First-principles data

Formula	Case	Theory	Remark	Result
interstitial Ta in amorphous Ta40W35Si25	seeded in the largest open-volume sites and relaxed, site-averaged	RPBE on r2SCAN geometries	the same calculation in r2SCAN missed its lab check; a learned potential made the glass; other atoms move most in some hops; some hops don't start from their lowest state; the glass settled further at some sites; an estimate, as the glass settled further at some sites; single hops understate the barrier to diffusion	E_sol at the TS of the minimum-barrier hop (vs. bulk Ta) 2.65 eV
interstitial Al in amorphous NbN	seeded in the largest open-volume sites and relaxed, site-averaged	RPBE on r2SCAN geometries	the same calculation in r2SCAN missed its lab check; a learned potential made the glass; an estimate, as the glass settled further at some sites; the glass settled further at some sites; single hops understate the barrier to diffusion	E_sol at the TS of the minimum-barrier hop (vs. bulk Al) 1.62 eV
interstitial Au in amorphous Ti37Al27C36	seeded in the largest open-volume sites and relaxed, site-averaged	DFT-r2SCAN	this method missed its lab check; a learned potential made the glass; an estimate, as the glass settled further at some sites; single hops understate the barrier to diffusion	E_sol at the TS of the minimum-barrier hop (vs. bulk Au) 0.60 eV
interstitial Sn in amorphous W64B20N16	seeded in the largest open-volume sites and relaxed, site-averaged	DFT-r2SCAN	this method missed its lab check; a learned potential made the glass; an estimate, as the glass settled further at some sites; a lower path may be missing; other atoms move most in some hops; single hops understate the barrier to diffusion	E_sol at the TS of the minimum-barrier hop (vs. bulk Sn) 5.16 eV
interstitial W in amorphous W2C	seeded in the largest open-volume sites and relaxed, site-averaged	PBEsol on r2SCAN geometries	the same calculation in r2SCAN missed its lab check; a learned potential made the glass; the glass settled further at some sites; an estimate, as the glass settled further at some sites; a lower path may be missing; some hops don't start from their lowest state; single hops understate the barrier to diffusion	E_sol at the TS of the minimum-barrier hop (vs. bulk W) 3.00 eV